Simulation summary

Crystal, System, Method, Remark, "log10 of the reactive sticking coefficient at 300 °C, neglecting site blocking by the layer"
elementary step SiH₄* → SiH₃* + H* on I-covered Mo(110) with 6.2 preadsorbed I atoms per nm², 1.12 nm² cell, harmonic transition-state theory on r²SCAN+rVV10//rev-vdW-DF2, the same calculation in rev-vdW-DF2 missed its lab check on clean surfaces' barriers; any barrier to entering the layer is left out; the saddle is mainly another motion than the bond's breaking, -1.7
the reaction Rh(EtCp)(cod)* → Rh(cyclo[CCH2CH2CHCHCH2CH2CH])(EtCp)* + H* on Rh(211) precovered with 11.2 H per nm², "1.78 nm² cell, cod: 1,5-cyclooctadiene", harmonic transition-state theory on rev-vdW-DF2, "this method missed its lab check on clean surfaces' barriers; the barrier may be too high, as the path starts above the reactants' lowest state; may be too fast, as any rise to the separated fragments isn't counted", 0.0
bond-breaking step HCOOH* → CHOH* + oxygen adatom on iridium (211) with a preadsorbed CH₂CHCH₂ density of 1.8 nm⁻², 1.09 nm² cell, harmonic transition-state theory on RPBE//rev-vdW-DF2, any barrier to entering the layer is left out, -10.2
reaction Ru(cymene)(tmm)* → Ru(CH2C(CH)CH2)(cymene)* + H* on Ru(0001) precovered with 5.0 O per nm², "1.59 nm² cell, cymene: p-cymene, tmm: trimethylenemethane", harmonic transition-state theory on rev-vdW-DF2, "this method missed its lab check on clean surfaces' barriers; the barrier may be too low, as DFT didn't follow the whole path; any barrier to entering the layer is left out; may be too fast, as any rise to the separated fragments isn't counted", 0.0